| compound | symmetry | case | theory | remark | surface energy [J/m²] |
|---|---|---|---|---|---|
| TiWC2(10-11) slab | R3m, no. 160 | - | r2SCAN | - | 3.10 |
| CsLi3Ba4As3(0001) slab | P-6m2, no. 187 | - | r2SCAN+rVV10 | - | 0.18 |
| KSc2AsS2(01-14) slab | P-3m1, no. 164 | - | r2SCAN+rVV10 | - | 0.62 |
| HoErOsB6(010) slab | Pbam, no. 55 | - | LDA | - | 3.10 |
| ordered KHg0.5Cd0.5F3(112) slab | P21/c, no. 14 | - | r2SCAN+rVV10 | - | 0.53 |
| BiAuCl4(100) slab | P4122, no. 91 | - | r2SCAN | - | 0.08 |
| RbCa2Au4(001) slab | Immm, no. 71 | - | r2SCAN | - | 0.44 |
| Zr21S8(410) slab | I4/m, no. 87 | - | r2SCAN | perhaps lowered by a distortion | 1.67 |
| Al(NH3)PO4(2-1-11) slab | P3, no. 143 | - | r2SCAN+rVV10 | - | 1.07 |
| Hg2SiTe4 | I-4 | (101) surface | r2SCAN+rVV10 | may be polar | 0.42 |
| B2 VRu(210) slab | Pm-3m, no. 221 | - | r2SCAN | - | 2.77 |
| VMo2Si6(112) slab | Immm, no. 71 | - | r2SCAN | - | 2.52 |